Calculated properties

According to ωB97M-V//ωB97X-D3(BJ), the gas-phase conversion of SnCl4 to SnBrCl3 via protonolysis by HBr with release of HCl has a ratio of the Eckart tunneling-corrected to the uncorrected rate constant for the highest TS at 100 °C of 1.2, a ratio of the Eckart tunneling-corrected to the uncorrected rate constant for the highest TS at 200 °C of 1.1, a ratio of the Eckart tunneling-corrected to the uncorrected rate constant for the highest TS at 300 °C of 1.1 and a ratio of the Eckart tunneling-corrected to the uncorrected rate constant for the highest TS at 400 °C of 1.1.